Task: estimate the DD-r2SCANH with spin-orbit coupling result for cubic rubidium hexabromostannate.
Answer: offset of the lowest direct gap above the band gap computed with DD-r²SCANH 0.00 eV

Q: What does DFT-HSE06 give for TlAs2O6 (P-31m)?
A: The theoretical Eg^dir is 2.50 eV.

Task: estimate the DFT-HSE06 result for K₃PS₄ (potassium tetrathiophosphate) (#217).
Answer: theoretical Eg^dir 3.90 eV

Q: What does DFT-r2SCAN give for the potassium palladium telluride K₂PdTe₂ (#71)?
A: The theoretical band gap Eg is 0.67 eV.